Calculated properties

1. InGaZnO4 quenched into the amorphous state at 270 K ps⁻¹, O atom (bonded to 1 Ga and 3 Zn; 3.18 Å from the defect) at an O vacancy (charge +2; the missing O was bonded to 1 In, 1 Ga and 2 Zn; nearest metals In at 2.4 Å, Zn at 2.4 Å, Ga at 2.6 Å, Zn at 3.0 Å and Zn at 3.2 Å): r2SCAN (remark: such values missed their lab check; a learned potential made the glass) ¹⁷O quadrupolar coupling constant C_Q 2.37 MHz, η_Q 0.62